| Formula | Case | Method | Cell volume per atom [A^3/atom] |
|---|---|---|---|
| 2H-AlP | +1% biaxial strain in the (0001) plane | GFN1-xTB (tight binding) | 21.8 |